Simulation summary

CePt in Pm-3m, No. 221 was studied in AM05 (remark: doubtful: it includes the strain energy of another functional's geometry), where its formation energy equals -0.83 eV atom⁻¹. When CePt (Cmcm) is measured, the formation enthalpy is -207.6 kJ/mol, or -1.076 eV/atom (298 K, high temperature calorimetry).